Within PET-OMat-S (machine-learned potential), GaIn3As2PSb (Pm) is found to have a transverse speed of sound in a polycrystal of 2.188 km/s and an elastic Debye temperature of 236.0 K.